Formula  Space group  Method  Remark  Result
Hg₂Zn₃SeS₃Te  No. 6  PET-OMAD-S (machine-learned potential)  -  G_VRH 20.35 GPa; Young's modulus (Voigt–Reuss–Hill average) 54.70 GPa; highest zone-center phonon frequency of the computed cell 318.1 cm-1; Hg₂Zn₃Se₄Te–Hg₂Zn₃S₄Te mixing energy (R3m endmembers as reference) -1.197 meV atom⁻¹; VRH Poisson's ratio 0.344; polycrystalline longitudinal sound velocity 3.699 km/s
Sr5Si4  C2/m  MACE-MPA-0 (machine-learned potential)  -  G_VRH 24.41 GPa; Young's modulus (Voigt–Reuss–Hill average) 60.42 GPa; VRH Poisson's ratio 0.238; polycrystalline longitudinal sound velocity 4.530 km/s; polycrystalline shear wave velocity 2.658 km/s; Debye characteristic temperature from elastic data 284.3 K
CaMgTe2O8  P-3m1  DFT (r2SCAN)  -  G_VRH 18.90 GPa; Young's modulus (Voigt–Reuss–Hill average) 52.26 GPa; elastic modulus C11 137.2 GPa; elastic modulus C12 82.44 GPa; elastic modulus C13 41.09 GPa; elastic modulus C33 92.72 GPa
silver aluminium telluride (AgAlTe₂)  No. 122  DFT (PBEsol)  -  G_VRH 17.83 GPa; Young's modulus (Voigt–Reuss–Hill average) 47.86 GPa; elastic modulus C11 66.67 GPa; elastic modulus C12 42.54 GPa; elastic modulus C13 43.27 GPa; elastic modulus C33 63.45 GPa
In3NAsSb  Cm  PET-OMat-S (machine-learned potential)  -  G_VRH 22.34 GPa; Young's modulus (Voigt–Reuss–Hill average) 59.00 GPa; VRH Poisson's ratio 0.321; Vickers hardness predicted by an empirical model 3.373 GPa; polycrystalline longitudinal sound velocity 3.791 km/s; polycrystalline shear wave velocity 1.948 km/s
ZrTi₃Si₄O₁₆  No. 5  rigid-ion Morse (force field)  doubtful: it relaxed to a cell whose proportions differ from the given one's by over 8%  G_VRH 73.49 GPa; Young's modulus (Voigt–Reuss–Hill average) 187.4 GPa; highest zone-center phonon frequency of the computed cell 1024 cm-1; VRH Poisson's ratio 0.275; polycrystalline longitudinal sound velocity 7.671 km/s; polycrystalline shear wave velocity 4.275 km/s
V8Ga2C3N3  P-3m1  PET-MAD-S 1.6 (machine-learned potential)  -  G_VRH 127.5 GPa; Young's modulus (Voigt–Reuss–Hill average) 314.1 GPa; elastic modulus C11 344.3 GPa; elastic modulus C12 107.7 GPa; elastic modulus C13 123.2 GPa; elastic modulus C33 362.4 GPa
SrScSn  No. 129  PET-OMAD-S (machine-learned potential)  -  G_VRH 22.07 GPa; Young's modulus (Voigt–Reuss–Hill average) 56.08 GPa; elastic modulus C11 68.19 GPa; elastic modulus C12 24.09 GPa; elastic modulus C13 29.90 GPa; elastic modulus C33 62.44 GPa
La₄Au₂Ag₃  No. 164  PET-OMAD-S (machine-learned potential)  -  G_VRH 15.07 GPa; Young's modulus (Voigt–Reuss–Hill average) 41.96 GPa; elastic modulus C11 99.65 GPa; elastic modulus C12 72.36 GPa; elastic modulus C13 43.37 GPa; elastic modulus C33 80.65 GPa
NaLiMnI3Br  P1  PET-OMat-S (machine-learned potential)  -  G_VRH 2.32 GPa; Young's modulus (Voigt–Reuss–Hill average) 6.26 GPa; highest zone-center phonon frequency of the computed cell 278.5 cm-1; NaLiMnI₄–NaLiMnBr₄ mixing energy (I4̄ endmembers as reference) 0.487 meV atom⁻¹; VRH Poisson's ratio 0.346; polycrystalline longitudinal sound velocity 1.760 km/s
Fe₁₂CoNiPt₂  No. 139  PET-OMat-S (machine-learned potential)  -  G_VRH 60.15 GPa; Young's modulus (Voigt–Reuss–Hill average) 160.7 GPa; highest zone-center phonon frequency of the computed cell 278.2 cm-1; VRH Poisson's ratio 0.336; polycrystalline longitudinal sound velocity 4.961 km/s; polycrystalline shear wave velocity 2.465 km/s
Nb₂MoZn  No. 123  PET-OMat-S (machine-learned potential)  -  G_VRH 58.73 GPa; Young's modulus (Voigt–Reuss–Hill average) 157.3 GPa; elastic modulus C11 263.5 GPa; elastic modulus C12 126.9 GPa; elastic modulus C13 119.3 GPa; elastic modulus C33 217.8 GPa
ZrSn₂S₂Se₄  No. 12  rVV10  -  G_VRH 15.77 GPa; Young's modulus (Voigt–Reuss–Hill average) 40.84 GPa; VRH Poisson's ratio 0.294
Hg4ZnSe4Te  Imm2  DFT (PBEsol)  -  G_VRH 15.83 GPa; Young's modulus (Voigt–Reuss–Hill average) 43.08 GPa; VRH Poisson's ratio 0.360; polycrystalline longitudinal sound velocity 3.092 km/s; polycrystalline shear wave velocity 1.445 km/s; Debye characteristic temperature from elastic data 158.2 K
IrCo₂Ga  No. 216  MACE-MPA-0 (machine-learned potential)  -  G_VRH 53.10 GPa; Young's modulus (Voigt–Reuss–Hill average) 146.9 GPa; elastic modulus C11 230.4 GPa; elastic modulus C12 198.6 GPa; elastic modulus C44 111.8 GPa; VRH Poisson's ratio 0.383
La₂YLuO₆  No. 146  DFT (PBEsol)  -  G_VRH 48.27 GPa; Young's modulus (Voigt–Reuss–Hill average) 128.5 GPa; highest zone-center phonon frequency of the computed cell 555.4 cm-1; LaLuO₃–LaYO₃ mixing energy (R3̄ endmembers as reference) 0.222 meV atom⁻¹; VRH Poisson's ratio 0.332; polycrystalline longitudinal sound velocity 5.282 km/s
tetragonal scheelite BVO  -  DFT (PBEsol)  -  G_VRH 48.65 GPa; Young's modulus (Voigt–Reuss–Hill average) 130.6 GPa; elastic modulus C11 209.0 GPa; elastic modulus C12 123.5 GPa; elastic modulus C13 100.7 GPa; elastic modulus C33 182.7 GPa
YNi₆Ge₆  No. 191  PET-OMat-S (machine-learned potential)  -  G_VRH 51.72 GPa; Young's modulus (Voigt–Reuss–Hill average) 137.0 GPa; elastic modulus C11 188.3 GPa; elastic modulus C12 97.57 GPa; elastic modulus C13 79.97 GPa; elastic modulus C33 296.1 GPa
La₂Pd₅Pt₇Sb₂  No. 42  PET-MAD-S 1.6 (machine-learned potential)  -  G_VRH 49.79 GPa; Young's modulus (Voigt–Reuss–Hill average) 134.1 GPa; highest zone-center phonon frequency of the computed cell 171.5 cm-1; LaPd₆Sb–LaPt₆Sb mixing energy (P4/mmm endmembers as reference) -13.47 meV atom⁻¹; VRH Poisson's ratio 0.346; polycrystalline longitudinal sound velocity 3.854 km/s
La₆PS₅  No. 12  PET-MAD-S 1.6 (machine-learned potential)  -  G_VRH 43.69 GPa; Young's modulus (Voigt–Reuss–Hill average) 111.9 GPa; VRH Poisson's ratio 0.281; polycrystalline longitudinal sound velocity 5.110 km/s; polycrystalline shear wave velocity 2.822 km/s; Debye characteristic temperature from elastic data 316.6 K
ScMn₃S₄  No. 221  PET-OMat-S (machine-learned potential)  not the ground state  G_VRH 43.75 GPa; Young's modulus (Voigt–Reuss–Hill average) 109.1 GPa; highest zone-center phonon frequency of the computed cell 310.5 cm-1; ScS–MnS mixing energy (Fm3̄m endmembers as reference) -30.72 meV atom⁻¹; VRH Poisson's ratio 0.246; polycrystalline longitudinal sound velocity 5.630 km/s
BaScAuTe₃  No. 63  DFT (PBEsol)  -  G_VRH 19.97 GPa; Young's modulus (Voigt–Reuss–Hill average) 52.03 GPa; VRH Poisson's ratio 0.303; polycrystalline longitudinal sound velocity 3.119 km/s; polycrystalline shear wave velocity 1.659 km/s; Debye characteristic temperature from elastic data 179.5 K
Cr4Fe  C2/m  DFT (r2SCAN)  doubtful  G_VRH 118.6 GPa; Young's modulus (Voigt–Reuss–Hill average) 306.2 GPa; VRH Poisson's ratio 0.291; polycrystalline longitudinal sound velocity 7.224 km/s; polycrystalline shear wave velocity 3.923 km/s; Debye characteristic temperature from elastic data 579.5 K
VCr2Mn  F-43m  SevenNet-l3i5 (machine-learned potential)  -  G_VRH 60.04 GPa; Young's modulus (Voigt–Reuss–Hill average) 167.4 GPa; elastic modulus C11 309.5 GPa; elastic modulus C12 239.2 GPa; elastic modulus C44 85.92 GPa; VRH Poisson's ratio 0.394